DFT results

At the rev-vdW-DF2 level, Bi4O4TeSe (No. 65) (remark: doubtful: it includes the strain energy of another functional's geometry) shows an energy relative to the composition-weighted average of Bi2O2Se and Bi2O2Te in their I4/mmm forms of 8.137 meV/atom. At the rev-vdW-DF2 level, Bi8O8TeSe3 (C2/m) (remark: doubtful: it includes the strain energy of another functional's geometry) shows an energy relative to the composition-weighted average of Bi2O2Se and Bi2O2Te in their I4/mmm forms of 5.593 meV/atom.